Simulation summary

Compound	Space group	Case	Theory	Result
TaVN2	Amm2	-	PET-OMat-S (machine-learned potential)	volume 10 Å³/atom
WTiO4	Cmmm	+2% biaxial strain in the (010) plane	revPBE	density of states at the Fermi level 0.715 states/eV per atom; mean in-plane stress, positive in tension 10.09 GPa